We ran rev-vdW-DF2//r²SCAN+rVV10 on O2 adsorbed on 4H-SiC(0001), with one OH on each top Si atom (coverage 1.02 per nm², intact) (remark: not checked against measurements; an idealized termination) and found that its energy of adsorption, negative when adsorption is favorable is -0.09 eV.

When a C atom (in a molecule with no bond to the surface; bonded to 3 H and C; one of 2 alike) of intact adsorbed Hf(MeCp)2Me(OMe) on amorphous SiO₂ with 4.1 OH groups/nm² (surface concentration Γ = 0.69 nm⁻²) is calculated with PBEsol ΔSCF on r²SCAN+rVV10 geometries (remark: not checked against measurements; one small patch, and a learned potential made the glass; the surface is metastable, as it has a lower form), the core-level C 1s binding-energy shift (relative to C bonded to 3 H and C in gaseous Hf(MeCp)2Me(OMe)) is -0.15 eV.

When a pair made of F in an interstitial position and W at the In position in indium gallium zinc oxide (P2/m) (cation-ordered supercell, global-minimum configuration found per charge state) is calculated with r2SCAN (remark: the supercell may bias an open shell's anisotropy; not checked against measurements), the minimum principal component of the elastic dipole tensor, charge state +1, Fermi level at the valence band maximum (positive for expansion) is 4.5 eV, the elastic dipole tensor, middle principal component, q = +1, E_F at VBM, positive if the defect expands the lattice is 4.8 eV and the most positive principal value of the elastic dipole tensor for charge state +1, Fermi level pinned at the VBM (positive for an expansive defect) is 13.6 eV.

We ran r²SCAN+rVV10 on rescaled rev-vdW-DF2 geometries on O penetration into Pd(111) (oxygen coverage 1.7 nm⁻², from the most favorable site on the surface to the most favorable one at most 2.15 Å beneath it) and found that its overall electronic energy barrier (w/o ZPVE) is 2.33 eV.

When CH₃N(CH₃)CHO on the (111) surface of copper is calculated with optB88-vdW//rev-vdW-DF2 (remark: the same calculation in rev-vdW-DF2 missed its lab check), the E_ad (negative = bound) is -0.74 eV and the E_f (vs. CH₄(g), NH₃(g), H₂O(g), H₂(g)) is 2.64 eV.

When the reaction N2* → 2 N* on Si-terminated PtSi(011) (axes b < a < c) is calculated with harmonic transition-state theory on rev-vdW-DF2 (remark: this method missed its lab check on barriers; the surface itself rearranges; a structure isn't fully relaxed; a lower minimum than the products' lies just after the saddle; a much lower path may exist), the base-10 logarithm of the per-site reverse rate constant in s⁻¹ at 300 °C and unit coverages is -1.6.

When wurtzite AlN co-doped with Li (2.08% of cation sites) and Ti (4.17% of cation sites) (0 GPa, Al₄₅Ti₂LiN₄₈ quasirandom supercell, single configuration) is calculated with LDA (remark: the same calculation in r2SCAN+rVV10 missed its lab check), the ε_∞ perpendicular to c is 4.67 and the ε_∞,∥ is 4.96.

We ran ωB97M(2)//PBE0-D3(BJ) on the gas-phase reaction Te(OEt)2 → Te(OH)(OEt) + C2H4 (remark: not checked against measurements) and found that its one-step enthalpic barrier at 298 K is 246.9 kJ/mol.

We ran harmonic transition-state theory on r²SCAN+rVV10//rev-vdW-DF2 on the reaction PO* → O* + P* on Rh(111) (remark: the same calculation in rev-vdW-DF2 missed its lab check on barriers; the slab's lower magnetic state isn't used) and found that its log10(k_f/s⁻¹) at 200 °C is -2.9, its log10(k_f/s⁻¹) at 300 °C is -0.2, its log10(k_f/s⁻¹) at 400 °C is 1.7 and its base-10 logarithm of the per-site reverse rate constant in s⁻¹ at 300 °C and unit coverages is 1.8.

When a regular C-C bond with added 2 F near the interface of SiO2 on the polar faces of 4H-SiC (model 4) (1.1 Å from the SiO₂/4H-SiC(0001) Si-face interface (interface 1), on the 4H-SiC side) is calculated with HSE06 (remark: one site in one model; the passivant doesn't stay bonded at the defect; not checked against measurements), the binding energy of 2 F relative to free atoms (positive = bound), in charge state -2 before and after is 9.04 eV and the binding energy (positive if bound) relative to 2 free F atoms (Fermi level at the CBM of 4H-SiC) is 7.25 eV.

When interstitial H in amorphous In-Ga-Zn oxide (In:Ga:Zn = 1:3:6) is calculated with HISS (remark: a learned potential made the glass; not checked against measurements), the SD over sites of the (+1/-1) CTL (hydridic H only at q = -1) is 0.23 eV.

When RuO₂ on CO-precovered Ru(0001) (3.9 CO/nm²) (supercell area of 1.02 nm²) is calculated with RPBE//rev-vdW-DF2 (remark: the same calculation in rev-vdW-DF2 missed its lab check on clean surfaces), the E_ad (negative = bound) is -3.23 eV and the change in E_ads with respect to the pristine surface (positive = less strongly bound) is 0.31 eV.